First-principles data

Q: What does B2GP-PLYP-D3(BJ)//ωB97X-D3(BJ) give for gaseous TiF⁻ (triplet, anion of: titanium monofluoride) (remark: the singlet is spin-contaminated, so the true gap is probably about twice this)?
A: The electronic energy of the singlet relative to the triplet is 0.44 eV.

Q: What does PBE0-D3(BJ)//ωB97X-D3(BJ) give for gaseous TiHCl (name: chlorohydridotitanium) (remark: the singlet is spin-contaminated, so the true gap is probably about twice this)?
A: The electronic energy of the singlet relative to the triplet is 0.40 eV.

Task: estimate the r²SCAN-D4//ωB97X-D3(BJ) result for gaseous Mo(O)HCl (name: chlorohydridooxomolybdenum) (remark: the singlet is spin-contaminated, so the true gap is probably about twice this).
Answer: electronic energy of the singlet relative to the triplet 0.23 eV

Task: estimate the PBE0-D3(BJ)//ωB97X-D3(BJ) result for gaseous RhH (name: rhodium monohydride) (remark: the singlet is spin-contaminated, so the true gap may differ much).
Answer: electronic energy of the singlet relative to the triplet 0.24 eV

Q: What does r²SCAN-D4//ωB97X-D3(BJ) give for gaseous WCl3(NH2) (name: amidotrichlorotungsten) (remark: the singlet is spin-contaminated, so the true gap is probably about twice this)?
A: The electronic energy of the singlet relative to the triplet is 0.26 eV.

Task: estimate the B2GP-PLYP-D3(BJ)//ωB97X-D3(BJ) result for gaseous TaFCl⁻ (triplet, anion of: chlorofluorotantalum) (remark: the singlet is spin-contaminated, so the true gap is probably about twice this; a ground state's spin is unsure).
Answer: electronic energy of the singlet relative to the triplet 0.21 eV

Task: estimate the ωB97M-V//ωB97X-D3(BJ) result for gaseous Nb(NtBu)Br (name: bromo(tert-butylimido)niobium) (remark: the singlet is spin-contaminated, so the true gap is probably about twice this).
Answer: electronic energy of the singlet relative to the triplet 0.25 eV

Q: What does B2GP-PLYP-D3(BJ)//ωB97X-D3(BJ) give for gaseous CuBr2⁺ (triplet, cation of: copper dibromide) (remark: the singlet is spin-contaminated, so the true gap is probably about twice this; a ground state's spin is unsure)?
A: The electronic energy of the singlet relative to the triplet is 0.02 eV.

Task: estimate the B2GP-PLYP-D3(BJ)//ωB97X-D3(BJ) result for gaseous ZrCp2 (name: bis(cyclopentadienyl)zirconium) (remark: the singlet is spin-contaminated, so the true gap is probably about twice this).
Answer: electronic energy of the singlet relative to the triplet 0.11 eV

Task: estimate the PBE0-D3(BJ)//ωB97X-D3(BJ) result for gaseous IrCp(NCMe) (name: (acetonitrile)(cyclopentadienyl)iridium) (remark: the singlet is spin-contaminated, so the true gap is probably about twice this).
Answer: electronic energy of the singlet relative to the triplet 0.23 eV

Task: estimate the r²SCAN-D4//ωB97X-D3(BJ) result for gaseous MoCl(CO)2⁻ (triplet, anion of: dicarbonylchloromolybdenum) (remark: the singlet is spin-contaminated, so the true gap may differ much).
Answer: electronic energy of the singlet relative to the triplet 0.12 eV

Task: estimate the r²SCAN-D4//ωB97X-D3(BJ) result for gaseous S2 (name: disulfur) (remark: the singlet is spin-contaminated, so the true gap is probably about twice this).
Answer: electronic energy of the singlet relative to the triplet 0.28 eV

Q: What does B2GP-PLYP-D3(BJ)//ωB97X-D3(BJ) give for gaseous VO(OMe)2⁻ (triplet, anion of: dimethoxooxovanadium) (remark: the singlet is spin-contaminated, so the true gap may differ much)?
A: The electronic energy of the singlet relative to the triplet is 0.26 eV.

Q: What does B2GP-PLYP-D3(BJ)//ωB97X-D3(BJ) give for gaseous MoCl2Br3⁻ (triplet, anion of: tribromodichloromolybdenum) (remark: the singlet is spin-contaminated, so the true gap is probably about twice this)?
A: The electronic energy of the singlet relative to the triplet is 0.36 eV.

Q: What does ωB97M-V//ωB97X-D3(BJ) give for gaseous MoBr3⁺ (triplet, cation of: molybdenum tribromide) (remark: the singlet is spin-contaminated, so the true gap may differ much)?
A: The electronic energy of the singlet relative to the triplet is 0.22 eV.

Task: estimate the PBE0-D3(BJ)//ωB97X-D3(BJ) result for gaseous Ni(NMe2)⁺ (triplet, cation of: (dimethylamido)nickel) (remark: the singlet is spin-contaminated, so the true gap is probably about twice this).
Answer: electronic energy of the singlet relative to the triplet 0.11 eV